| Compound | System | Theory | Remark | Harmonic wavenumber [cm-1] |
|---|---|---|---|---|
| hydroxylated α-cristobalite SiO₂(101) (single silanols, 4.9 OH/nm²) | band of the bend of OH bonded to Si (mixed with the Si-O stretch of OH bonded to Si; the 2nd highest in wavenumber of 3 such; one mode per cell) at the reacting site before the step Sn-O-H* + HfCl4 → Sn-O-HfCl3* + HCl (earlier: SnCl4 binds at O-H and loses Cl as HCl, then H2O replaces the grafted group's Cl with OH, releasing HCl (three times)), A_cell = 1.6 nm² | rev-vdW-DF2 | such values missed their lab check in r2SCAN+rVV10 | 979 |